FeSe in Cmme, #67 by rev-vdW-DF2 => DOS within ~0.4 eV of E<sub>F</sub> 0.661 states/eV per atom, max. atomic spin moment m<sub>s</sub> 1.365 μB